Simulation summary

crystal  system  theory  remark  75As isotropic hyperfine interaction at the main spin-bearing atom, charge state -2 [MHz]
Ga vacancy near the interface of Al2O3 on In0.5Ga0.5As(001) with As surface termination  distance 8.4 Å into In0.5Ga0.5As from interface 2, As-terminated (001) lower face of In0.5Ga0.5As meeting Al2O3, site coordinated by 4 As  HSE06  one site in one model; this method missed its lab check  388.0